Calculated properties

trigonal Zr2SnS2Se4 (space group P3m1) / rVV10 / calculated band gap 0.22 eV
tetragonal CoPdSi (space group P4/nmm) / hybrid DFT (HSE06) / calculated band gap 0.00 eV
cubic Ta2MoIr (space group Fm-3m) / hybrid DFT (HSE06) / calculated band gap 0.00 eV
rhombohedral ZnS (space group R3m), +4.5% (0001) biaxial strain, out-of-plane dimension fixed / hybrid DFT (HSE06) / calculated band gap 2.81 eV [observed: unstrained ZnS (sphalerite, F-43m): band gap 3.54 eV (298 K)]
MgZnHg2S4 (space group I-42m) / HISS / calculated band gap 2.32 eV
cubic MgHfCu4 (space group F-43m) / DFT (PBEsol) / calculated band gap 0.00 eV
Mg2ZrTiN4 (space group P2/m) / hybrid DFT (HSE06) / calculated band gap 1.59 eV
monoclinic MgV2Br6 (space group C2/m), using the MgV2Cl6 cell parameters / HSE06+D3(BJ) / calculated band gap 3.24 eV